| Compound | Case | Functional | Remark | ⁶⁷Zn quadrupole coupling C_Q (eQV_zz/h) [MHz] |
|---|---|---|---|---|
| a-InGaZnO4 (low density, 4.75 g/cc) | Zn atom (bonded to 4 O; 3.99 Å from the defect) at an O vacancy (charge +2; the missing O was bonded to 2 In and 1 Ga; nearest metals In at 2.1 Å, In at 2.3 Å, Ga at 2.7 Å, Ga at 3.3 Å and Ga at 3.9 Å) | HSE06 on r²SCAN geometries | such values missed their lab check; a learned potential made the glass | 23.2 |